Calculated properties

formula  symmetry  case  method  result
ZnPd5As  No. 123  -  PBEsol  N(E) within ~0.2 eV of E_F 0.414 states/eV per atom; polycrystalline shear modulus in the Voigt-Reuss-Hill approximation 61.36 GPa; isotropic Young's modulus in the Voigt–Reuss–Hill (VRH) scheme 164.9 GPa; single-crystal elastic constant C11 234.9 GPa; single-crystal elastic constant C12 145.4 GPa; single-crystal elastic constant C13 148.8 GPa
GaAlP2Te6Se2  No. 1  -  HSE06  mean atomic volume 32.5 Å^3/atom
Cu10PtCo  No. 12  P = 3 GPa  LDA  magnetic moment per atom 0.09 μB per atom
Li2RaGeSe4  I-42m  +0.8% biaxial strain in the (001) plane  B3PW91  mean atomic volume 27.3 Å^3/atom